First-principles data

1. cubic GeTe(100)/cubic ScPdSb(100) interface: r2SCAN+rVV10 W<sub>sep</sub> 1.21 J/m², shortest nearest-neighbor distance across the interface 2.53 angstrom, dipole potential step across the interface 0.29 eV
2. Rh(001) on LaAlO3(10−10) (rhombohedral perovskite structure): r2SCAN+rVV10 (remark: this method failed a lab check: a work of adhesion's change between two substrates) W<sub>sep</sub> 1.52 J/m², work of adhesion (lesser of the work of separation and twice the metal surface energy) 1.52 J/m², equilibrium wetting angle θ<sub>eq</sub> 120 deg
3. I4/mmm TiGa3(001) on Fm-3m CaF2(110): r2SCAN+rVV10 (remark: this method failed a lab check: work of separation) W<sub>sep</sub> 0.73 J/m²
4. hexagonal Ti(0001)/cubic Pd<sub>13</sub>Te<sub>3</sub>(111) interface: r2SCAN+rVV10 W<sub>sep</sub> 4.42 J/m², shortest nearest-neighbor distance across the interface 2.40 angstrom, contact potential difference Φ(Ti) − Φ(Pd<sub>13</sub>Te<sub>3</sub>) -0.13 eV